Simulation summary

When C at the As position in cubic BAs (-1 charge state, T_d symmetry) is calculated with r²SCAN, the mean C–B distance over 4 neighbors of the defect C atom in a 64-site cell with one k-point is 1.730 Å and the net spin magnetic moment is 0 μ_B.